Simulation summary

a free-standing (101) film of 8 cation layers cut from polar orthorhombic (Pca21) Hf0.5Zr0.5O2 (polar axis c, Hf and Zr in alternate planes, with 1 × (O²⁻ added on the positive face and O²⁻ taken off on the negative face) per 37 Å² cell) was studied in r²SCAN+rVV10 (remark: not checked against measurements; it may have no barrier to the lower form; only metastable), where its average bond length d_avg of O coordinated to 2 metal atoms at the surface with negative polarization charge equals 2.06 angstrom, its average Bader charge of 2-fold cation-coordinated oxygen at the negatively polarized surface equals -1.34 e, its average bond length d_avg of O coordinated to 3 metal atoms at the surface with negative polarization charge equals 2.13 angstrom and its average Bader charge of 3-fold cation-coordinated oxygen at the negatively polarized surface equals -1.31 e. a slab model of the orthorhombic Pca21 HfO2 (110) surface (free-standing, 12 cation layers) (polar axis c, bare) was studied in r²SCAN+rVV10 (remark: not checked against measurements), where its average metal–oxygen bond distance for surface O bonded to 2 cations equals 2.00 angstrom, its mean Bader charge of 2-coordinate oxygen at the surface equals -1.26 e, its average metal–oxygen bond distance for surface O bonded to 3 cations equals 2.10 angstrom and its mean Bader charge of 3-coordinate oxygen at the surface equals -1.31 e. a slab model of the orthorhombic Pca21 ZrO2 (011) surface (free-standing, 8 cation layers) (polar axis c, at +1.5% biaxial strain, with 1 × (OH⁻ added on the positive face and H⁺ added on the negative face) per 39 Å² cell) was studied in r²SCAN+rVV10 (remark: not checked against measurements), where its average M–O_2c bond length on the positive polar face equals 2.00 angstrom, its average Bader charge of O_2c on the P+ surface equals -1.26 e, its average M–O_3c bond length on the positive polar face equals 2.12 angstrom, its average Bader charge of O_3c on the P+ surface equals -1.30 e, its mean bond distance to the cation for 1-coordinate OH on the positively polarised face equals 1.94 angstrom and its mean net charge from Bader analysis of OH with 1 cation neighbour on the polarisation's positive face equals -0.64 e.